According to PBE0-D3(BJ), the gas-phase reaction In(iPr)Cl2 → InCl2 + iPr has a r(In-C), leaving ligand, reactant geometry of 2.164 Å, a total bond order to the leaving ligand (Wiberg-Mayer analysis) of 0.82, a compliance-based force constant of the bond that breaks of 173 N/m, a QTAIM charge of the leaving ligand in the reactant of -0.20 e and an electronic dissociation energy to unrelaxed fragments of 256 kJ mol⁻¹. At the PBE0-D3(BJ) level, the gas-phase reaction InEt2 → InEt + Et shows a r(In-C), leaving ligand, reactant geometry of 2.220 Å, a total bond order to the leaving ligand (Wiberg-Mayer analysis) of 0.84, a compliance-based force constant of the bond that breaks of 139 N/m, a QTAIM charge of the leaving ligand in the reactant of -0.36 e and an electronic dissociation energy to unrelaxed fragments of 136 kJ mol⁻¹.